compound  space group  functional  computed E$_g$^dir [eV]
K$_6$NiCrS$_6$  Cm  r2SCAN  0.64